hexagonal La3 Pt2 Ru1 Sn3 in P-62m by r²SCAN => ε_1 at 633 nm 2.9, ε″(633 nm) 19
monoclinic Ge2 Li3 Pa1 Se6 in C2/m by r²SCAN => hole effective mass at 4° from the a axis 0.32 m_0, hole eff. mass (b direction) 0.56 m_0, m_h* (4° from c*) 1.5 m_0
monoclinic C16H13ClO2 in P21 by r2SCAN+rVV10 => effective mass of electrons 7.60 m_0
monoclinic Br6 Cd1 Cl2 Sr3 in C2/m by r2SCAN+rVV10 => n-type DOS effective mass 0.52 m_0, effective conduction band density of states (300 K) 9.3e+18 cm^-3, CB1–CB2 separation 1.66 eV, hole effective mass m_h* 5.6 m_0, density-of-states mass m_d* for holes 6.8 m_0, VB effective density of states at 300 K 4.4e+20 cm^-3
monoclinic Au4 In7 Mg3 in C2/m by r²SCAN => number of electrons in occupied 5d states per Au atom 9.7, band center ε_5d − E_F of occupied Au states -5.09 eV, number of electrons in occupied 5s states per In atom 1.3, band center ε_5s − E_F of occupied In states -5.23 eV, number of electrons in occupied 5p states per In atom 2.2, band center ε_5p − E_F of occupied In states -3.54 eV
orthorhombic P2 Pd4 Y1 in Cmmm by r²SCAN => hyperbolic bandwidth 0.00 eV, mean ε2 over 800–2500 nm (interband only, no Drude term) 35
C4H11NO2S in Pmn21 by r2SCAN+rVV10 shifted to the HSE06 gap => long-wavelength index of refraction 1.59, clamped-ion dielectric permittivity ε(∞) 2.54, n at 589 nm 1.61, birefringence Δn at long wavelengths 0.021, birefringence at a wavelength of 589 nm 0.021, Abbe number (ν_d) 69
rhombohedral Al15 Er4 Gd1 in R-3m by r²SCAN => heat of formation -0.5 eV/atom
monoclinic Ba2 N15 Rb1 in P2/c by r²SCAN => number of electrons in occupied 4p states per Rb atom 6.0, barycentre of the filled part of the Rb 4p band referenced to the valence band edge E_v -9.75 eV, number of electrons in occupied 5p states per Ba atom 6.0, barycentre of the filled part of the Ba 5p band referenced to the valence band edge E_v -11.31 eV, number of electrons in occupied 2p states per N atom 3.3, barycentre of the filled part of the N 2p band referenced to the valence band edge E_v -4.13 eV
trigonal Cl6 Sn1 Zr1 in P-31c by r2SCAN+rVV10 => mean Bader charge on zirconium atoms 2.42 e, mean Bader charge on tin atoms 1.39 e, mean Bader charge on chlorine atoms -0.64 e
tetragonal As4 La2 Rh3 Sc1 in P-4m2 by r²SCAN => mean Bader charge on lanthanum atoms 1.59 e, mean Bader charge on scandium atoms 1.54 e, mean Bader charge on rhodium atoms -0.65 e, mean Bader charge on arsenic atoms -0.69 e
tetragonal Ti1 Y1 Zn2 in P4/mmm by r²SCAN => largest magnetic moment from the spin density integrated over an atomic sphere 0.78 μB
orthorhombic P2 Sb1 Y4 in Cmcm by r2SCAN+rVV10 => total DOS at the Fermi energy calculated with SOC 0.59 per eV per atom
monoclinic Cd1 I2 S6 in C2/m by r2SCAN+rVV10 => number of electrons in occupied 4d states per Cd atom 10, barycentre of the filled part of the Cd 4d band referenced to the valence band edge E_v -7.98 eV, number of electrons in occupied 3p states per S atom 4.0, number of electrons in occupied 5p states per I atom 5.5, barycentre of the filled part of the I 5p band referenced to the valence band edge E_v -1.42 eV
tetragonal Rh2 Y4 Zn1 in P4/mmm by r²SCAN => free-carrier plasma energy without interband screening 4.02 eV, lowest unscreened intraband plasma energy over electric-field directions 3.83 eV, energy of the lowest plasmon mode 11.23 eV, localized surface plasmon resonance quality factor −ε_1/ε_2 at 633 nm 0.50, total solar absorptance of an opaque surface 43 %, visible light transmittance of a 10 nm film 47 %
triclinic Gd1 O4 Ru1 in P-1 by r²SCAN => compression modulus 165 GPa
tetragonal Ag1 Br4 Co1 K1 in I-4 by r2SCAN+U+rVV10 => electron mass m* in the basal (ab) plane 18 m_0
monoclinic Pt6 Rh1 Ti2 in C2/m by r²SCAN => maximum ρλ over the transport axes 16.7 ×10⁻¹⁶ Ω m²
CrSnIrO6 in P42nm by HSE06 => calculated minimum direct band gap 1.17 eV
orthorhombic Fe6 In6 Sc1 in Immm by r²SCAN => V/N 17 A^3/atom
Na2Pb3PaSe6 in C2/m by HSE06 => calculated bandgap 2.2 eV
monoclinic Cr1 O6 Pb2 U1 in C2/m by r2SCAN+U => net spin moment 0.0 Bohr magnetons per atom
monoclinic Ni1 Se3 Sr1 Y1 in C2/m by r²SCAN => size of the Ni NMR quadrupolar coupling C_Q 49.6 MHz, Ni NQR frequency ν_NQR (highest line) 24.9 MHz
monoclinic I1 In1 Po1 in P21/c by r2SCAN+rVV10 => EFG V_zz (In) -5.13 ×10²¹ V/m², η_Q(In) 0.46, size of the In NMR quadrupolar coupling C_Q 95.8 MHz, In NQR frequency ν_NQR (highest line) 15.7 MHz, EFG V_zz (Po) -26.2 ×10²¹ V/m², η_Q(Po) 0.64
tetragonal Ni1 Pt4 Rh5 in P4/mmm by r²SCAN => net spin moment 0.1 Bohr magnetons per atom
orthorhombic Mo3 Ta3 W2 in Pmmm by r²SCAN => total DOS at the Fermi energy calculated with SOC 0.45 per eV per atom
monoclinic Au1 Ba1 Sc1 Te3 in C2/m by r2SCAN+rVV10 => number of electrons in occupied 5p states per Ba atom 6.0, barycentre of the filled part of the Ba 5p band referenced to the valence band edge E_v -13.68 eV, number of electrons in occupied 5d states per Au atom 9.8, barycentre of the filled part of the Au 5d band referenced to the valence band edge E_v -4.19 eV, number of electrons in occupied 3d states per Sc atom 1.7, barycentre of the filled part of the Sc 3d band referenced to the valence band edge E_v -2.71 eV
orthorhombic Al6 Au2 Pt1 in Immm by r²SCAN => free-carrier plasma energy without interband screening 7.61 eV, lowest unscreened intraband plasma energy over electric-field directions 7.40 eV, energy of the lowest plasmon mode 2.58 eV, width of the transparency window above the plasmon 0.00 eV, localized surface plasmon resonance quality factor −ε_1/ε_2 at 633 nm 4.1, total solar absorptance of an opaque surface 23 %
orthorhombic Ag1 N2 Ti4 in Cmcm by r²SCAN => maximum ρλ over the transport axes 26.9 ×10⁻¹⁶ Ω m²
triclinic C9H12Cl2NO4P in P-1 by r2SCAN+rVV10 => number of electrons in occupied 2p states per O atom 4.8, barycentre of the filled part of the O 2p band referenced to the valence band edge E_v -3.90 eV, number of electrons in occupied 2p states per N atom 2.8, barycentre of the filled part of the N 2p band referenced to the valence band edge E_v -5.39 eV, number of electrons in occupied 3p states per Cl atom 5.3, barycentre of the filled part of the Cl 3p band referenced to the valence band edge E_v -3.17 eV
orthorhombic F11 Pa2 Pb1 in Ibam by r²SCAN => Pa-site μ_spin magnitude (incl. SOC) 0.34 μB, total spin moment M_spin with spin–orbit coupling (SOC) 0.85 μB per formula unit
trigonal C1 In1 Nb1 Ta1 in P-3m1 by r²SCAN => total DOS at the Fermi energy calculated with SOC 0.43 per eV per atom